DFT results

SnSi5N8 (F-43m)
functional: GFN1-xTB (tight binding)
elastic constant C44: 146.5 GPa
Poisson's ratio (Hill average): 0.230
Vickers hardness (empirical estimate): 19.95 GPa
longitudinal speed of sound in a polycrystal: 8.988 km/s
transverse speed of sound in a polycrystal: 5.321 km/s
elastic Debye temperature: 830.4 K

Ta2MoFe (Fm-3m)
functional: PBEsol
elastic constant C44: 89.65 GPa
Poisson's ratio (Hill average): 0.304
longitudinal speed of sound in a polycrystal: 5.305 km/s
transverse speed of sound in a polycrystal: 2.816 km/s
elastic Debye temperature: 379.5 K